r2SCAN+rVV10 gives a surface Ti atom (bonded to 5 O, and to Cl of the adsorbate; 0.7 Å below the adsorbate-free surface's top heavy atom; one of 2 alike) beside intact adsorbed TaCl5 on clean anatase TiO2(101) (coverage 0.86 per nm²) a length of the shortest titanium–oxygen bond of 1.82 Å, a Ti-O bond length (max) of 2.08 Å and a r(Ti_surf–Cl_ads) of 2.62 Å.